Calculated properties

## MgTa2N3 in P63/mcm
r2SCAN meta-GGA results
bulk modulus: 295 GPa

## Dy2HfS5 in Pnma
Boltzmann equation in r2SCAN results
share of the lattice thermal conductivity that is tunnelling between modes at 300 K by the Boltzmann equation in r2SCAN: 8.34 %
ratio of the best direction's lattice thermal conductivity to the worst's at 300 K by the Boltzmann equation in r2SCAN: 1.36
lattice thermal conductivity in its worst direction at 300 K by the Boltzmann equation in r2SCAN: 2.61 W/(m K)
mean width of the phonons, as a share of their frequency, at 300 K by the Boltzmann equation in r2SCAN: 1.88 %
mean lattice thermal conductivity in r2SCAN at 300 K: 3.19 W/(m K)